Compound  Symmetry  System  Theory  Result
BaSrLuBiO6  P21  -  HSE06  calculated energy band gap 3.44 eV
NaLi2ScBr6  C2  -  r2SCAN+rVV10  hole polaron level depth (ε_pol − E_VBM) 2.21 eV; self-trapping energy for holes 0.73 eV; self-trapped hole (STH) migration energy 0.23 eV
ZrVZn  I4/mmm  -  r2SCAN+rVV10  density 6.63 g/cm³; decomposition energy ΔE_d (compound minus competing phases) 132 meV atom⁻¹; cohesive energy (E_coh) 4.28 eV per atom; electronic DOS g(E_F) 0.83 per eV per atom
La4Au2O  Fd-3m  -  r2SCAN+rVV10  calculated energy band gap 0.00 eV
FeNb3S6  P6322  -  r2SCAN, with faces that a learned potential relaxed and DFT didn't  energy of formation of a 5 nm nanocrystal based on surface slabs optimised with an ML potential instead of DFT -1.021 eV per atom
Ca4SnN4  P-1  (01-1) surface  r²SCAN  surface energy γ 1.07 J/m^2
Li2CuZn2  R-3m  -  r²SCAN  V/N 13.2 A^3/atom
Zr3SnO8  P-43m  neutral missing O atom (V_O)  r2SCAN with the RPA's correction  O vacancy formation energy with RPA correction 4.09 eV